First-principles data

formula; case; method; remark; result
amorphous In-Ga-Zn-O (In:Ga:Zn = 3:2:1); O atom (bonded to 4 In at 2.13 to 2.35 Å), defect-free, melt-quenched sample 4; r²SCAN; "such values missed their lab check; a learned potential made the glass"; "quadrupole coupling C_Q of ¹⁷O -1.68 MHz; field-gradient asymmetry η 0.60"
hydroxylated α-cristobalite SiO2(101) (single silanols, 4.9 OH/nm²); "C atom (in C3H9O4Si; bonded to 2 H, O and C) of the adsorbed product of the step O-SiHMe(OEt)* + O3 → O-SiH(OEt)(OOOMe)* (earlier: SiHMe(OEt)2 binds at O-H and loses OEt as EtOH), surface coverage 0.61 nm⁻²"; r²SCAN ΔSCF on r²SCAN+rVV10 geometries; "not checked against measurements; the product may have lower forms"; "core-level C 1s binding-energy shift (relative to C bonded to 2 H, O and C in gaseous SiHMe(OEt)2) 0.16 eV; initial-state part of the C 1s shift (relative to C bonded to 2 H, O and C in gaseous SiHMe(OEt)2) 0.72 eV; final-state (screening) part of the C 1s shift (relative to C bonded to 2 H, O and C in gaseous SiHMe(OEt)2) -0.56 eV"